Within r2SCAN meta-GGA, an O atom (bonded to 2 In and 1 Zn; 3.63 Å from the defect) at an O vacancy holding one H (charge +1; as H on metal; the missing O was bonded to 2 In and 1 Zn; nearest metals Zn at 1.9 Å, In at 2.1 Å, In at 2.3 Å, Ga at 3.2 Å and Ga at 3.3 Å) in amorphous InGaZnO4 quenched at 270 K/ps (remark: not checked against measurements; a learned potential made the glass; without the cell's charged background, about 0.2 eV higher per unit of positive charge; with the core hole its sign may differ) is found to have an initial-state O 1s binding-energy shift (relative to its element's mean in the defect-free film) of -0.32 eV and an initial-state O 1s binding-energy shift (relative to the same atom without the defect) of 0.09 eV.